DFT results

LaRuGe [P4/nmm] | PBEsol | electronic density of states near the Fermi level (within about 0.2 eV) 0.774 states/eV per atom | polarization-averaged intraband plasma energy 3.320 eV | ab-plane unscreened plasma frequency 3.129 eV | ωp ∥ c 3.673 eV | (ρλ)_avg over directions 15.28 10⁻¹⁶ Ω m² | basal-plane resistivity scaling figure of merit (ρ0λ) 17.10 10⁻¹⁶ Ω m²
AlYPd2 [P4/mmm] | HSEsol | mean atomic volume 17.2 Å³ per atom
LiO2Cl [Cmcm], at 1 GPa | G0W0+BSE | binding energy Eb of the lowest-energy direct exciton 3.144 eV | 589 nm refractive index with excitonic contributions included 1.617
Sr2LaFe2RuO9 [P-3m1] | r²SCAN+rVV10 | calculated bandgap energy 0.00 eV